DFT results

ThPd2Si2, (100) film, about 10 Å thick, with Fe for the outermost Pd; GGA-PBEsol; work function φ 4.3 eV
GaInSc$_{2}$O$_{6}$ (space group R3); DFT-LDA (remark: doubtful); directionally averaged hole effective mass (harmonic mean) 1.465 m0
InAlGaN3 (space group Cc); GGA-PBEsol; ε(0) 11
LiNbO3-type TaLiO$_{3}$; GGA-PBE (remark: doubtful: it includes the strain energy of another functional's geometry); formation enthalpy -2.7 eV/atom; vs experiment: formation enthalpy -1419.2 kJ/mol (hexagonal, 298 K)
BaCaHf₂O₆ (space group I4̄2m, No. 121); DFT-LDA; CBM effective mass 0.81 m0
Cd$_{2}$SSe (space group P3m1); GGA-PBEsol; computed bandgap 0.5 eV
Ag$_{2}$As$_{2}$S$_{3}$Te$_{2}$Se (space group Cm); GGA-PBE (remark: doubtful: the cell and its end members may not have kept one structure); alloy formation enthalpy from the Cm parent compounds Ag$_{2}$As$_{2}$S$_{3}$Te$_{3}$ and Ag$_{2}$As$_{2}$S$_{3}$Se$_{3}$ 7.590 meV/atom
Ga$_{7}$As$_{2}$P$_{2}$Sb$_{3}$ (space group P1); PET-OMAD-S (machine-learned potential); formation enthalpy -0.2 eV/atom